{"formula": "bixbyite diindium trioxide", "sg": "Ia-3", "case": "V_{In} center, charge -2, spin 1/2, on the In site with 6 O at a mean 2.19 Å, about C1 symmetry, nucleus: In with 6 O at 2.11 to 2.24 Å, 2.23 Å from the atom with the most spin", "xc": "DD-PBE0 on HSE06 geometries", "remark": "this charge is never the stable one; the isotropic part lacks core polarization", "Fermi contact hyperfine parameter a of ¹¹⁵In [MHz]": -140, "¹¹⁵In dipolar hyperfine coupling T (A∥ = A_iso + 2T) [MHz]": 0.60}